Calculations on CaSb₂F₈ (P1, triclinic) with r2SCAN+rVV10 yield an energy of formation of -3.0 eV/atom.

With DFT (r2SCAN), we obtain for Ba₂InGaO₅ (Imma, orthorhombic) an energy of formation of -2.5 eV/atom.

With r2SCAN+U, we obtain for V₂Mo₂O₁₁ (C2/m, monoclinic) an energy of formation of -2.1 eV/atom.

With DFT (r2SCAN), we obtain for TlUO₃ (Pm3̄m, cubic) an energy of formation of -2.8 eV/atom.

With hybrid DFT (HSE06), we obtain for spinel MnRh₂O₄ an energy of formation of -1.3 eV/atom.

Calculations on Sr₂NiRh₂ (Cmce, orthorhombic) with DFT (r2SCAN) yield an energy of formation of -0.2 eV/atom.

Calculations on Na5AgO4 (C2/m) with DFT (r2SCAN) yield an energy of formation of -1.2 eV/atom.

With DFT (r2SCAN), we obtain for HfNb₅C₆ (C2/m, monoclinic) an energy of formation of -0.7 eV/atom.

With DFT (r2SCAN), we obtain for La₅Ge₆ (Cmmm, orthorhombic) an energy of formation of -0.9 eV/atom.

With DFT (r2SCAN), we obtain for YFeCo (Imma, orthorhombic) an energy of formation of -0.1 eV/atom.

With DFT (r2SCAN), we obtain for Fe3C (P6322) an energy of formation of 0.1 eV/atom. Experimentally, Fe3C (α-cementite, Pnma) has a formation enthalpy of 25.1 kJ/mol.

With DFT (r2SCAN), we obtain for Sr₂Fe₄GeP₃ (P4mm, tetragonal) an energy of formation of -0.6 eV/atom.